Zn<sub>2</sub>Ge<sub>2</sub>AsP<sub>3</sub> (C2) | r2SCANh | net magnetization 0.0 μ_B/atom
Bi2O5 (C2/c) | r2SCAN+rVV10 | net magnetization 0.0 μ_B/atom
Cu<sub>2</sub>CdSnTe<sub>4</sub> (I-42m) | HSE06+D3 | net magnetization 0.0 μ_B/atom
iron orthoniobate (P2<sub>1</sub>2<sub>1</sub>2<sub>1</sub>) | r2SCAN+U | net magnetization 0.0 μ_B/atom
TaNb<sub>6</sub>Al (I4/mmm) | r2SCAN | net magnetization 0.0 μ_B/atom
UV(BO<sub>3</sub>)<sub>2</sub> (R-3) | r2SCAN+U | net magnetization 0.5 μ_B/atom
Zn10Si9As12P4Te4 (I-4) | r2SCANh | net magnetization 0.0 μ_B/atom
PbInTeI (R3m) | r2SCAN+rVV10 | net magnetization 0.0 μ_B/atom